Simulation summary

PBEsol on HSE06 geometries run on c-In2O3, Zn–H defect pair (Zn_In–H_i), charge +1, spin 1/2, on the In site with 6 O at a mean 2.19 Å, about C1 symmetry, nucleus: In with 6 O at 2.15 to 2.26 Å, 2.26 Å from the atom with the most spin finished: ¹¹⁵In nuclear quadrupole coupling constant = 157 MHz, N↑ − N↓ in the atom's Voronoi cell = -0.004 electrons
DFT (r2SCAN) run on a-InGaZnO4, Ga atom (bonded to 4 O; 3.47 Å from the defect) at an O vacancy (charge 0; the missing O was bonded to 2 In and 1 Ga; nearest metals In at 1.9 Å, In at 1.9 Å, Ga at 3.0 Å, In at 3.1 Å and Ga at 3.5 Å) (remark: such values missed their lab check; a learned potential made the glass) finished: nuclear quadrupole coupling constant C_Q of ⁷¹Ga = 15.9 MHz, asymmetry parameter of the nuclear quadrupole interaction = 0.78